First-principles data

ωB97X-D3(BJ) gives the reactant complex of the gas-phase protolysis Sn(OH)2Cl2 + H2O → Sn(OH)3Cl + HCl (singlet) a Sn–Cl distance (bond broken in the reaction) of 2.29 Å, a Sn-Cl MBO (bond broken on reaction) of 1.03, a H–O distance (bond broken in the reaction) of 0.97 Å, a H-O MBO (bond broken on reaction) of 0.95, a Sn–O separation for the bond created by the reaction of 2.33 Å and a tin-oxygen bond order from Mayer analysis for the bond that the reaction forms of 0.41.

r2SCAN meta-GGA predicts that an O atom (bonded to 2 Ga and 1 Zn; 2.82 Å from the defect) at an O vacancy holding one H (charge -1; as H on metal; the missing O was bonded to 1 In, 1 Ga and 2 Zn; nearest metals Ga at 1.9 Å, Zn at 2.1 Å, In at 2.4 Å, Zn at 2.6 Å and In at 3.3 Å) in amorphous indium gallium zinc oxide with an atomic ratio of In:Ga:Zn = 1:1:4 (remark: not checked against measurements; a learned potential made the glass; it may ionize in a larger cell; metals trap two of the electrons, and in HSE06 such forms are almost never as stable as charge +1; without the cell's charged background, about 0.2 eV higher per unit of positive charge; with the core hole its sign may differ) has an initial-state O 1s core-level shift (CLS) from the mean O binding energy in the defect-free film of -0.19 eV and a change in the atom's initial-state O 1s binding energy on introducing the defect of -0.01 eV.

HSE06 hybrid DFT gives the complex formed by niobium incorporated on the molybdenum sublattice and oxygen incorporated on the sulfur sublattice in molybdenite (molybdenum(IV) sulfide) (P63/mmc) (2H polytype, at the measured lattice, charge -1, Cs symmetry) an average distance between the defect O atom and 2 neighboring Mo atoms of 2.057 Å.

rev-vdW-DF2 predicts that the reaction Ni(iPr-dad)2* → Ni(CH3CH(CH3)NCHCHNC(CH3)CH3)(iPr-dad)* + H* on Ni/Si-terminated NiSi(010) (axes b < a < c) (iPr-dad: 1,4-diisopropyl-1,4-diazabutadiene) (remark: this method puts whole depositions too far uphill) has an energy change of the surface reaction, each species adsorbed on its own of -0.85 eV.

r2SCAN meta-GGA gives a freestanding 0.65 nm (111) film of hafnium mononitride (HfN) (Fm-3m) (5 atomic layers, both faces Hf-terminated, 300 K, current along [1-21]) (remark: not checked against measurements; magnetic here, unlike the bulk, perhaps spuriously) a ballistic electrical conductance per unit transverse length of 4.66 G₀/nm, a specific ballistic conductance G_b/A of 0.555 ×10¹⁵ S/m², a ballistic G/A as a fraction of the bulk value of 0.480, a bulk-normalized conductivity (CRTA, same τ as bulk) of 0.177 and a majority-spin fraction of the ballistic conductance of 28 %.

HSE06 ΔSCF predicts that an O atom (bonded to 1 H at 0.96 Å, 1 Zn at 1.99 Å, 1 In at 2.17 Å and 1 Hf at 2.36 Å; bonded to the added H; 0.1 Å into the amorphous InGa3Zn2O8 from the interface) at a Ga vacancy with added 2 H (charge +2; spin moment 1 μB; 2.3 Å into the amorphous InGa3Zn2O8 from the interface) in a stack of amorphous HfO2 on amorphous InGa3Zn2O8 (remark: atoms' shifts narrowly missed their lab check; one small model of the interface; the mean of any spin-split line; includes a wider rearrangement of the stack; an unsure alignment; atoms move off their sites; the passivant doesn't stay bonded at the defect) has an O 1s CLS vs. the same atom with the defect absent of 2.43 eV.

r2SCAN meta-GGA gives an O atom (bonded to 2 Ga and 1 Zn; 3.59 Å from the defect) at an O vacancy (charge 0; the missing O was bonded to 2 Ga and 1 Zn; nearest metals Ga at 1.6 Å, Zn at 1.8 Å, Ga at 2.3 Å, Ga at 2.5 Å and Zn at 3.4 Å) in gallium zinc oxide (amorphous, 2 Ga per 1 Zn) (remark: not checked against measurements; a learned potential made the glass; with the core hole its sign may differ) an initial-state O 1s core-level shift (CLS) from the mean O binding energy in the defect-free film of 0.01 eV and a change in the atom's initial-state O 1s binding energy on introducing the defect of 0.28 eV.

transition-state theory with Eckart tunneling on PBE0-D3(BJ)//ωB97X-D3(BJ) gives the gas-phase reaction Mo(CH2CHCH2)Cp(CO)2 + GeH4 → MoHCp(CO)2 + GeH3CH2CHCH2 (remark: not checked against measurements) a log10 of the high-pressure-limit rate constant (cm³ molecule⁻¹ s⁻¹) at 100 °C of -36.5, a log10 of the high-pressure-limit rate constant (cm³ molecule⁻¹ s⁻¹) at 200 °C of -31.6, a log10 of the high-pressure-limit rate constant (cm³ molecule⁻¹ s⁻¹) at 300 °C of -28.4 and a log10 of the high-pressure-limit rate constant (cm³ molecule⁻¹ s⁻¹) at 400 °C of -26.1.

HSE06 hybrid DFT gives the P42/nmc tetragonal polymorph of ZrO2 with 1.56% of the anion sites substituted by N and 1.56% by H (stress-free, Zr32O62NH cell) (remark: the same calculation in r2SCAN+rVV10 missed its lab check) a one third of the trace of the static dielectric tensor at fixed strain of 50.6, a smallest principal static relative permittivity, strain-clamped of 18.9, an intermediate principal low-frequency dielectric constant at constant strain, ionic plus electronic of 63.7 and a largest principal static dielectric constant at fixed strain of 69.2.

DFT (PBEsol) gives wurtzite GaN with Be on 4.17% of the cation sites and Zr on 4.17% of the cation sites (stress-free, one quasi-random Ga44Be2Zr2N48 cell) (remark: the same calculation in r2SCAN+rVV10 missed its lab check) an ion-clamped dielectric constant perpendicular to c of 5.96 and an ion-clamped dielectric constant parallel to c of 6.16.

optB88-vdW//rev-vdW-DF2 gives decomposition of Ti(C6H6)2* to Ti(C6H6)* + C6H6* on C54-structured TiSi2(111) with Si termination and a precoverage of 7.7 CH3/nm² (1.82 nm² cell) (remark: the same calculation in rev-vdW-DF2 missed its lab check on clean surfaces' barriers; the surface itself rearranges) an activation energy (E_a) relative to the adsorbed reactant state of 1.78 eV and an E_a,app (from the gas-phase reactant) of 1.04 eV.

HSE06 + transition-state theory with r²SCAN prefactors predicts that amorphous indium magnesium oxide (In:Mg = 5:1 in atomic ratio) with interstitial hydrogen (mean over sites) (remark: a learned potential made the glass; not checked against measurements) has an order of magnitude (log10) of the per-second rate at which the proton moves to another O by its lowest-barrier hop at 100 °C, charge state +1 of 5.8 and an order of magnitude (log10) of the per-second rate at which the proton moves to another O by its lowest-barrier hop at 250 °C, charge state +1 of 7.8.

r2SCAN meta-GGA gives an O atom (bonded to 4 In; 3.08 Å from the defect) at interstitial H (charge +1; as a hydroxyl; nearest metals In at 2.4 Å, In at 2.6 Å, In at 2.7 Å, In at 2.8 Å and In at 3.1 Å) in amorphous indium gallium zinc oxide with an atomic ratio of In:Ga:Zn = 10:1:1 (remark: not checked against measurements; a learned potential made the glass; without the cell's charged background, about 0.2 eV higher per unit of positive charge; with the core hole its sign may differ) an initial-state O 1s core-level shift (CLS) from the mean O binding energy in the defect-free film of 0.34 eV and a change in the atom's initial-state O 1s binding energy on introducing the defect of 0.13 eV.

r²SCAN+rVV10 gives the etch step *GaF + F2(g) → *GaF-F + F (on 1 As), where F is shared with Ga (F2 splitting its F-F bond; once the site has reacted with 1 F2) on bare GaAs(110) (1.35 nm² cell) (remark: the molecule first splits at other atoms; the saddle covers only a later part of the step) a zero-point correction to the activation barrier (from the start of the path) of -0.01 eV and a vibrational zero-point correction to the saddle-point energy relative to the infinitely separated reactants of 0.03 eV.

r2SCAN meta-GGA gives amorphous Ta2O5 with one added Ge atom (charge +1, mean over cells' lowest sites) (remark: a learned potential made the glass; charge or spin leaves the guest in some cells) an atoms-in-molecules (AIM) charge on Ge of 1.18 e and a net magnetic moment (spin) of 1 μ_B.

r2SCAN meta-GGA predicts that an isolated [001] nanowire with a diameter of 0.94 nm, made of Al3Hf (I4/mmm) (D022 structure, 36 atoms per repeat, as Al27Hf9) (remark: partly reconstructed from the ideal cut; a lower structure may have been missed) has an electronic density of states at the Fermi energy, N(E_F) of 0.472 states/(eV atom).

HSE06 hybrid DFT predicts that Nb_Hf near the a-HfO2/a-SiO2 interface (0.2 Å into the amorphous HfO2 from interface 2, at a site bonded to 7 O) (remark: one site in one model) has a net magnetic moment (spin only) in charge state -4 of 1 μ_B, a d_min of the Nb atom (bond to O, q = -4) of 2.118 Å, a partial charge of the niobium atom from intrinsic atomic orbitals, charge state -4 of 0.83 e and a largest Hirshfeld atomic magnetic moment, on Nb, in charge state -4 of 0.77 μ_B.

HSE06 hybrid DFT predicts that the complex formed by molybdenum incorporated on the indium sublattice and a native oxygen interstitial in cubic indium sesquioxide (charge 0, spin 1/2, on the In site with 6 O at a mean 2.19 Å, about C1 symmetry, nucleus: In with 6 O at 2.12 to 2.22 Å, 3.66 Å from the atom with the most spin) has a ¹¹⁵In nuclear quadrupole coupling constant of 227 MHz, an EFG asymmetry parameter η of 0.27, a spin density integrated over the atom's Voronoi cell of 0.003 electrons, a PAW-sphere s spin population of the atom of 0.002 electrons and a local p-channel spin population (PAW-sphere projection) of 0.002 electrons.

HSE06-D3(BJ)//r²SCAN+rVV10 with a ωB97M-V cluster correction predicts that the etch step (*O)2SiF2 + FNO(g) → (*O)SiF3 + *ONO (FNO breaking the Si-O back bond; once the site has reacted with 1 HF) on amorphous SiO2 with 4.1 × 10¹⁴ F atoms/cm² (at the Si that starts bonded to F at 1.56, F at 1.57, O at 1.60 and O at 1.60 Å, whose 1.60 Å bond breaks, 1.45 nm² cell) (remark: r2SCAN+rVV10 missed its lab check on barriers; a lower path may exist; one patch of a glass that a learned potential made; one site of one small amorphous model; the surface is metastable, as it has a lower form) has an energy barrier from the adsorbed reactants to the transition state of 0.37 eV, a transition-state energy relative to the separated reactants of 0.08 eV, a reverse barrier height of 0.19 eV and a largest energy rise from any state to a later one on the reaction profile (overall barrier) of 0.37 eV.

RPBE//r²SCAN+rVV10 gives the reaction Hf(SCH3)2* + Cl* + CH3SH(g) → Hf(SCH3)3* + HCl(g) at a top Hf atom (originally bonded to 4 O and 3 Cl) on Cl-terminated m-HfO2(-111) (9.2 Cl nm⁻²) (1.31 nm² cell) (remark: not checked against measurements; includes the strain of a crowded layer; may include a rearrangement of the surface) a reaction energy of the ligand uptake step of 0.71 eV.

r2SCAN meta-GGA gives polar o-Hf0.25Zr0.75O2 with 6.25% of the cations replaced by Mg and 3.12% of the O sites left vacant as compensation (stress-free, one quasi-random Zr23Hf7Mg2O62 cell, single domain, axis 1 the long one and 3 along the polarization as counted from fluorite) (remark: not checked against measurements) a d33 of -0.5 pm/V, a d31 of -1.5 pm/V, a d32 of -2.4 pm/V, a d15 of -0.7 pm/V, a d24 of 9.5 pm/V and a d33,f with in-plane substrate clamping, along c of -1.74 pm/V.

RPBE on rescaled r²SCAN geometries gives an interstitial phosphorus atom in molybdenum disilicide (MoSi2) (I4/mmm) (most stable site, P taken from P2 gas) (remark: not checked against measurements) a solution energy without ZPE correction of 4.70 eV and an E_sol incl. r2SCAN ZPE of 4.75 eV.

RPBE on r²SCAN+rVV10 geometries predicts that a shorted metal-ferroelectric-metal structure of Pca2_1 Hf0.5Zr0.5O2(001) with Ta-terminated TaN(111) as top and bottom electrodes (8 cation planes thick, ordered alloy, rock-salt TaN strained to fit the film, abrupt single-domain model, polarization counted from cubic fluorite, with 1/2 H added for each outermost cation at its top interface, at the top electrode) (remark: the same calculation in r2SCAN+rVV10 missed its lab check; an electrode reconstructed; includes any change in the interface's bonding) has a change in electron Schottky barrier height on polarization reversal (P away from minus toward the electrode) of -0.09 eV.

HSE06 hybrid DFT gives Cu on Al's site in InAlP2 (P-4m2) (remark: not converged with the cell's size; less sure for a partly filled d or f shell; this method missed its lab check) a (-1/0) thermodynamic transition level above the valence band edge of 0.34 eV and a (-1/0) thermodynamic transition level below the conduction band edge of 1.92 eV.